BaFeRhAs2 (I-4m2), (100) surface, 4.0 Å film by WC (remark: doubtful) → density of states within about 0.2 eV of the Fermi level 0.822 states/eV per atom, spin polarisation near the Fermi level -26.65 %
IrRhNi2 (I-4m2), (100) surface, 7.2 Å film by LDA → density of states within about 0.2 eV of the Fermi level 1.678 states/eV per atom
HfTiZnGa (I-4m2) by OFR2 → density of states within about 0.2 eV of the Fermi level 0.776 states/eV per atom, mean Fermi velocity 3.279 10⁵ m/s
ScIn2Se4 (R-3m), two-dimensional crystal, 1L by LDA → density of states within about 0.2 eV of the Fermi level 0.526 states/eV per atom
Ta2VFe (Fm-3m) by HSE06 → density of states within about 0.2 eV of the Fermi level 0.872 states/eV per atom, mean Fermi velocity 3.266 10⁵ m/s
NbWMo4 (Cmm2) by PBEsol → density of states within about 0.2 eV of the Fermi level 0.505 states/eV per atom
Ti3WNi2 (P4/mmm) by r2SCAN → density of states within about 0.2 eV of the Fermi level 1.078 states/eV per atom
BaRhPdSb2 (P4/nmm), (100) surface, t_film = 4.7 Å by PBEsol → density of states within about 0.2 eV of the Fermi level 0.560 states/eV per atom
WRh2 (Pnma), (010) surface, 6.5 Å film by SOGGA → density of states within about 0.2 eV of the Fermi level 1.054 states/eV per atom
Ti3MoRu2 (P4/mmm), (101) surface, t_film = 11.6 Å by LDA → density of states within about 0.2 eV of the Fermi level 0.702 states/eV per atom
ZrPd2Au (I4/mmm), (100) surface, 6.0 Å film by SCAN+rVV10 → density of states within about 0.2 eV of the Fermi level 0.855 states/eV per atom
La2NTe (P4/nmm), (100) surface, t_film = 9.4 Å by optB86b-vdW → density of states within about 0.2 eV of the Fermi level 0.758 states/eV per atom
Pd8SbTe2, (100)-oriented slab, thickness ≈ 7 Å, indices referred to the ordered cell, Se substituted for the outermost Te by optB86b-vdW → density of states within about 0.2 eV of the Fermi level 0.430 states/eV per atom
Nb2IrPd (P4/mmm), (110) surface, 7.9 Å film by v2-sregTM → density of states within about 0.2 eV of the Fermi level 0.880 states/eV per atom
MgAgBi, (110) film, about 12 Å thick by LDA → density of states within about 0.2 eV of the Fermi level 0.238 states/eV per atom
Fe2RhAu (I4/mmm), (100) surface, t_film = 3.8 Å by AM05 → density of states within about 0.2 eV of the Fermi level 1.052 states/eV per atom, spin polarisation near the Fermi level -48.76 %, largest spin moment on one atom 3.008 μB
ScPtSn (F-43m), (110) surface, t_film = 4.5 Å by PBEsol → density of states within about 0.2 eV of the Fermi level 1.244 states/eV per atom
Ti8Ir2Ga (C2/m), (001) surface, t_film = 11.9 Å by PBEsol → density of states within about 0.2 eV of the Fermi level 1.086 states/eV per atom
TaMoB, (001)-oriented slab, thickness ≈ 8 Å, indices referred to the ordered cell, Ni substituted for the outermost Mo by PBEsol → density of states within about 0.2 eV of the Fermi level 0.851 states/eV per atom
DyAl (Pm-3m) by LDA → density of states within about 0.2 eV of the Fermi level 4.170 states/eV per atom, mean Fermi velocity 0.749 10⁵ m/s, spin polarisation near the Fermi level -89.37 %, largest spin moment on one atom 5.151 μB
IrRh2In3, (010)-oriented slab, around 13 Å thick, {110} surface in the parent cubic setting, substitutional Tl on the outermost In sites by HSE06 → density of states within about 0.2 eV of the Fermi level 0.359 states/eV per atom
BaPdSi3 (I4mm), (100) surface, t_film = 6.6 Å by r²SCAN+SOC → density of states within about 0.2 eV of the Fermi level 0.529 states/eV per atom
Mg3Ir2Ag (P4/mmm), (110) surface, 4.5 Å film by HSE06 (remark: doubtful) → density of states within about 0.2 eV of the Fermi level 0.446 states/eV per atom
SrLaAuGe (F-43m), (110) surface, t_film = 7.9 Å by r2SCAN → density of states within about 0.2 eV of the Fermi level 0.205 states/eV per atom